AlLa2As3 (P-6m2)
functional: PET-MAD-S 1.6 (machine-learned potential)
energy of formation: -1.01 eV/atom

Pt2AgNi (R-3m)
functional: DFT-PBEsol
energy of formation: -0.03 eV/atom